Task: estimate the transition-state theory on RPBE with r2SCAN+rVV10's prefactor result for a lone Cu adatom on an Sb-doped Cu(111) surface (1/4 of top-layer sites substituted) (remark: not checked against measurements; the added element's arrangement is assumed; the prefactor is assumed, and may be tenfold off).
Answer: k_ex per path, adatom ↔ surface atom (T = 25 °C) 560 s⁻¹, k_ex per path, adatom ↔ surface atom (T = 100 °C) 46000 s⁻¹, k_ex per path, adatom ↔ surface atom (T = 250 °C) 7.1e+06 s⁻¹ and k_ex per path, adatom ↔ surface atom (T = 400 °C) 1.2e+08 s⁻¹